Ca8Sn2Te9 (space group P-3m1) by HSE06 -> calculated band-gap energy 0.54 eV
SnBi12O19 (space group R3) by r2SCAN+rVV10 -> volumetric mass density 9.26 g/cm3, signed distance to the hull of all other phases (positive above) 29 meV atom⁻¹, E_coh 4.11 eV/atom
Cu2SiTe3 (space group Cmc21), (010) surface by r2SCAN -> specific surface energy 0.28 J/m2
Cd4Mg11Li2Ge2Te18 (space group C222) by r2SCAN -> modulus of elasticity in shear 8 GPa, Young's modulus 24 GPa
In5Pt2Hf4 (001) (space group P2/m) by r2SCAN -> specific surface energy 1.23 J/m2
ordered K0.5Na0.5NbTe2 (space group P-3m1) by r2SCAN+rVV10 -> modulus of elasticity in shear 33 GPa, Young's modulus 81 GPa
Y11W12SiO48 (space group P1) by r2SCAN+U (remark: the magnetic order is undecided) -> maximum local magnetic moment 0.81 μ_B, net magnetization 0.16 T, energy of the lowest non-ferromagnetic order relative to the ferromagnetic state 0.0 meV per magnetic atom
B7C2N7 (space group Cm) by HSE06 -> calculated min. direct gap 3.19 eV
Zn2Au4Sr (312) (space group I4/mmm) by r2SCAN -> specific surface energy 0.80 J/m2
ZrSb2O7 (110) (space group C2/c) by r2SCAN -> specific surface energy 0.97 J/m2
ordered GaSe0.5S0.5 (space group R3m) by HSE06 -> calculated band-gap energy 2.33 eV
RbYGeO4 (space group Pnma) by r2SCAN+rVV10 -> magnetic moment 0.00 Bohr magnetons per atom
NiAs-type magnesium selenide (space group P6_3/mmc) by r2SCAN -> volumetric mass density 3.99 g/cm3, signed distance to the hull of all other phases (positive above) 269 meV atom⁻¹; vs experiment: MgSe (phase not stated): density 4.21 g/cm³
KSr2Cr4P4 (space group P4/nmm) by r2SCAN+rVV10 -> exfoliation energy per unit area 30.9 meV/Å^2, non-dispersion part of the exfoliation energy 22.9 meV/Å^2
MgAs2O6 (110) (space group C2/c) by r2SCAN -> VBM depth below vacuum 7.91 eV
NbAlN2 (space group P6_3/mmc) by r2SCAN -> volumetric mass density 6.50 g/cm3, signed distance to the hull of all other phases (positive above) 89 meV atom⁻¹, E_coh 6.30 eV/atom
Cu11Sb3 (010) (space group Amm2) by r2SCAN -> vacuum work function 4.64 eV
Sn2Ni3Li (001) (space group Pnnm), ISPIN = 1 by r2SCAN -> specific surface energy 1.06 J/m2
LaScGe (space group Pnma), (101) surface by r2SCAN -> vacuum work function 2.55 eV
yttrium nickelate (YNiO3) (space group Pnma), (11-2) slab by r2SCAN -> VBM depth below vacuum 5.98 eV
V3Ti5B8C4 (space group R-3m) by r2SCAN -> atomic volume 8.8 Å³ per atom
MoBa2O5 (space group Pna2_1), neutral vacancy on the oxygen sublattice (V_O), oxygen-rich environment by r2SCAN -> E_f 4.23 eV
LiIrIn2 (space group Fm-3m) by r2SCAN -> weighted surface energy of the Wulff shape 0.96 J/m2, particle flatness (Wulff model) 1, elongation of the equilibrium crystal habit 1, equilibrium crystal shape (ECS) sphericity Ψ 0.95, nanoparticle formation energy (size 5 nm) -0.276 eV/atom
BePo (space group P63mc) by r2SCAN -> modulus of elasticity in shear 34 GPa, Young's modulus 84 GPa
Cu2Ti3O (space group P4_132) by r2SCAN -> specific surface energy of the easiest face in its most favourable termination 1.74 J/m2, Φ (lowest-energy face, lowest-energy termination) 3.66 eV
B33 TiNi (space group Cmcm) by r2SCAN -> magnetic moment 0.00 Bohr magnetons per atom
Mo4NbAs4 (110) (space group I4/m), slab: large by RPBE -> DFT-RPBE adsorption energy E_ads of H 0.02 eV, DFT-RPBE adsorption energy E_ads of S -0.68 eV, RPBE adsorption energy difference E_ads(H) − E_ads(S) 0.70 eV
CdZnGa4Se4S4 (space group P-42m) by r2SCAN -> calculated band-gap energy 1.80 eV
PdCs4Te2Cl2 (130) (space group Cmmm) by r2SCAN+rVV10 -> specific surface energy 0.36 J/m2
Au3Cu5Te (space group Cmcm) by r2SCAN -> volumetric mass density 11.84 g/cm3, signed distance to the hull of all other phases (positive above) 31 meV atom⁻¹, E_coh 3.59 eV/atom, total density of states (TDOS) at EF 0.33 per eV per atom
Nb2SnBiS4 (0001) (space group P3m1) by r2SCAN+rVV10 -> specific surface energy 0.22 J/m2
Pt2RhNi3 (space group C2/m) by r2SCAN -> maximum local magnetic moment 1.00 μ_B, net magnetization 0.53 T, absolute value of the spin polarization at EF 41 %, energy of the lowest non-ferromagnetic order relative to the ferromagnetic state 43 meV per magnetic atom